Calculated properties

formula & space group & method & result \\
\hline
Ag₂V₂F₁₅ & P-1 & r²SCAN+U & atomic volume 15.6 Å3/atom \\
Mg4Rh7P6 & Im-3m & PBE & formation energy -0.78 eV atom⁻¹ \\
LiScHfS3 & P3m1 & r2SCAN & magnetization M 0.00 μB/atom \\
ScCrS₃ & R-3 & r2SCAN & formation energy -1.56 eV atom⁻¹ \\
Ba₆Cr₅SiO₁₆ & R32 & r²SCAN+U & calculated smallest valence-to-conduction band separation at the same k-point 1.50 eV \\
K₂PdCl₄ & I4/mmm & r²SCAN+rVV10 & magnetization M 0.00 μB/atom \\
Si₄BiAs₅ & P-3m1 & r2SCAN & formation energy -0.05 eV atom⁻¹ \\
Li₄Ge & I4/m & r2SCAN & theoretical density 2.13 g cm⁻³; energy relative to competing phases 13 meV atom⁻¹; E_coh 2.36 eV atom⁻¹; D(EF) 0.12 per eV per atom \\